Simulation summary

When Rh3Al5 in P4mm (on the lattice of Ag3Al5) is calculated with WC, the DOS within ~0.2 eV of E_F is 0.486 states/eV per atom. We ran GGA-PBEsol on W3Zr2N5 in P-6m2 and found that its DOS within ~0.2 eV of E_F is 0.297 states/eV per atom, its modulus of rigidity (Hill average) is 184.5 GPa, its Young's modulus E in the Hill approximation is 465.7 GPa, its C11 is 587.8 GPa, its C12 is 192.3 GPa and its C13 is 184.1 GPa. When LiCu2BiS4 in I-42m (+1.5% biaxial strain in the (001) plane, other dimensions held) is calculated with LDA, the DOS within ~0.2 eV of E_F is 0.477 states/eV per atom. We ran HSE on V3NbTa in Cm (at 12 GPa) and found that its DOS within ~0.2 eV of E_F is 0.888 states/eV per atom.